Calculated properties

compound	system	method	remark	distance from Si to its nearest bonded Ni neighbour [Å]	longest Si–Ni bond [Å]	Si-Si bond distance [Å]	Si(surface)-C(adsorbate) bond distance [Å]
NiSi(010) (clean surface, Pnma indexing, b = shortest axis)	surface Si atom (bonded to 4 Ni and Si, and to C of the adsorbate; level with the adsorbate-free surface's top heavy atom) beside intact adsorbed RuCp2, θ = 0.89 nm⁻²	r2SCAN+rVV10	the thin slab distorts; the surface is metastable, as it has a lower form; partly dissociated, with a bond stretched by over 18%	2.29	2.39	2.51	1.99